DFT results

YNiGa₃Ge [I4mm, tetragonal]; DFT-PBE; largest spin moment on one atom 0.000 μB
Ba₄Pb₃CrO₁₂ [P2/m, monoclinic]; DFT-r2SCAN; largest spin moment on one atom 2.060 μB
BaMnNiF₇ [C2, monoclinic]; PBE+U; largest spin moment on one atom 3.820 μB
CuV2Se4 [Fd-3m], on the lattice of CuCr2Se4; DFT (LDA); largest spin moment on one atom 1.280 μB
HfV₃O₈ [P-4m2, tetragonal]; DFT-PBEsol (remark: doubtful); largest spin moment on one atom 0.845 μB
SrCo₂P₂O₈ [P-1, triclinic]; PBE+U; largest spin moment on one atom 2.730 μB
Hg₄CrGaO₇ [P6₃/mmc, hexagonal]; PBE+U; largest spin moment on one atom 3.090 μB
LuGdO₃ [P3m1, trigonal], at the lattice parameters of LaGdO₃; DFT-r2SCAN; largest spin moment on one atom 6.754 μB
galaxite (MnAl₂O₄); DFT-r2SCAN; largest spin moment on one atom 4.436 μB [measured: ordered moment = 3.3 μB (spinel, for Mn, neutron diffraction)]
Sr₄TiCr₆O₁₆ [I-43m, cubic]; PBE+U; largest spin moment on one atom 2.780 μB
LaTiO₃ [P-3m1, trigonal]; DFT-HSE06; largest spin moment on one atom 0.965 μB [measured: LaTiO3 (orthorhombic, Pnma): ordered moment = 0.46 μB (for Ti)]
MnSe [R-3m]; AM05+U; largest spin moment on one atom 4.466 μB